PBEsol gives the P_C defect (site 5 of 5) in Hf5Nb3C8 (#123) (6.25% P) a lattice constant a of 3.248 Å, a lattice constant c of 18.30 Å, a mean distance from the doped site to its 6 nearest neighbours of 2.364 Å and a change in volume per atom of 2.786 %. PBE predicts that the Cd_Al defect in Ti2GaAl (#47) (12.5% Cd) has a lattice constant a of 2.832 Å, a lattice constant b of 4.040 Å, a lattice constant c of 5.648 Å, a mean distance from the doped site to its 12 nearest neighbours of 2.887 Å and a change in volume per atom of 0.883 %. PBEsol predicts that the Mo_W defect in tetragonal WO3 (#130) (1 in 8) (remark: doubtful: the cells may differ in a second way, such as a distortion that only some of them made, so their differences needn't come from the stated change) has a lattice constant a of 5.309 Å, a lattice constant c of 7.731 Å, a mean distance from the doped site to its 5 nearest neighbours of 1.879 Å and a change in volume per atom of 0.206 %. PBEsol predicts that the Ga_Ge defect (site 1 of 2) in Ge2SiN4 (#9) (1 in 8) has a lattice constant a of 6.734 Å, a lattice constant b of 9.477 Å, a lattice constant c of 5.801 Å, a mean distance from the doped site to its 4 nearest neighbours of 1.889 Å and a change in volume per atom of 0.836 %. PBE predicts that Cl substituting for S in CdS (I-4m2) (under -0.5% of biaxial strain in the (001) plane, 1 in 16) has a lattice constant a of 4.174 Å, a lattice constant c of 6.069 Å, a mean distance from the doped site to its 4 nearest neighbours of 2.813 Å and a change in volume per atom of 1.594 %. PBEsol gives the Fe_Al defect in In2AlGaAs3Sb (#6) (1 in 4) a lattice constant a of 6.914 Å, a lattice constant b of 4.158 Å, a lattice constant c of 7.366 Å, a mean distance from the doped site to its 4 nearest neighbours of 2.413 Å and a change in volume per atom of -1.008 %. PBEsol gives PbCrO4 (#65) a lattice constant a of 6.675 Å, a lattice constant b of 6.721 Å, a lattice constant c of 3.134 Å, a density of 7.634 g/cm³, a mean distance to the nearest neighbour of 1.948 Å and a mean distance from Pb to its 6 nearest neighbours of 2.160 Å. Measurements on PbCrO4 (crocoite, P21/c) find a density of 6.12 g/cm³. r2SCAN gives ScInN2 (Pmmn) a lattice constant a of 3.260 Å, a lattice constant b of 4.596 Å, a lattice constant c of 6.448 Å, a density of 6.454 g/cm³, a mean distance to the nearest neighbour of 2.258 Å and a shortest distance between two atoms of 2.226 Å. PBE predicts that SiGe (#166) has a lattice constant a of 3.966 Å, a lattice constant c of 19.45 Å, a density of 3.786 g/cm³, a mean distance to the nearest neighbour of 2.420 Å and a shortest distance between two atoms other than H of 2.408 Å. r2SCAN+D3(BJ) gives Hf2TiSe4Te2 (P3m1) a lattice constant a of 3.752 Å and a lattice constant c of 19.11 Å. rVV10 gives WMo3Se2Te6 (#156) a lattice constant a of 3.537 Å and a lattice constant c of 27.92 Å. PBEsol gives GeSi3O8 (Cmmm) a lattice constant a of 5.988 Å, a lattice constant b of 6.034 Å and a lattice constant c of 5.466 Å. r2SCAN+D3(BJ) predicts that the P_S defect (site 1 of 3) in TaMoS3Se (#156) (1 in 12) has a lattice constant a of 3.287 Å, a lattice constant c of 12.38 Å, a mean distance from the doped site to its 3 nearest neighbours of 2.441 Å and a change in volume per atom of 0.188 %. r2SCAN+D3(BJ) gives S substituting for Se (next to 1 Pt and 2 Ti) in TiPtSe2Te2 (Pm) (1 in 8) a lattice constant a of 6.209 Å, a lattice constant b of 3.730 Å, a lattice constant c of 6.244 Å, a mean distance from the doped site to its 3 nearest neighbours of 2.424 Å and a change in volume per atom of -0.749 %. PBE gives Si substituting for Al in In2GaAlP4 (P3m1) (1 in 4) a lattice constant a of 4.052 Å, a lattice constant c of 13.24 Å, a mean distance from the doped site to its 4 nearest neighbours of 2.370 Å and a change in volume per atom of -0.261 %. r2SCAN gives S substituting for N (site 4 of 4) in YSc2N3 (P2/m) (1 in 12) a lattice constant a of 5.777 Å, a lattice constant b of 3.330 Å, a lattice constant c of 8.148 Å, a mean distance from the doped site to its 6 nearest neighbours of 2.496 Å and a change in volume per atom of 3.840 %.